Simulation summary

| Formula | Space group | Functional | Remark | E_f [eV per atom] |
|---|---|---|---|---|
| WV2S2Se4 | Cm | DFT (PBEsol) | doubtful: it includes the strain energy of another functional's geometry | -0.8 |
| TiRhSi | P63/mmc | HSE06 hybrid DFT | - | -1.0 |
| Cu3NbSe3Te | R3m | DFT (PBEsol) | - | -0.4 |
| Mg2Zn3O5 | R3m | MACE-MPA-0 (machine-learned potential) | - | -2.0 |
| MgTaRu2 | Fm-3m | PET-OMAD-S (machine-learned potential) | - | -0.3 |
| BaAlSn | P-6m2 | HSE06 hybrid DFT | - | -0.5 |
| CuAgCoBr4 | I-4 | HSE06 hybrid DFT | - | -0.8 |
| Nb3Ru | P4/mmm | PET-OMAD-S (machine-learned potential) | - | -0.2 |
| Y2In2Se5S | Cm | HSE06+D3(BJ) | - | -1.4 |
| BaHfTe3 | R-3c | r2SCAN+SOC | doubtful: it includes the strain energy of another functional's geometry | -1.3 |
| Ga4SbAsBi2 | I-4 | DFT (PBEsol) | - | -0.1 |
| CsLiZnS2 | I-4m2 | DFT-LDA | - | -1.4 |
| BaCdAl | I4/mmm | r2SCAN+SOC | - | -0.2 |
| Nb5TaC3N3 | P3m1 | TPSS | - | -0.9 |
| Cd4SnSSe4 | R3m | HSE06 hybrid DFT | - | -0.6 |
| Ti5WC3 | P3m1 | r2SCAN meta-GGA | - | -0.7 |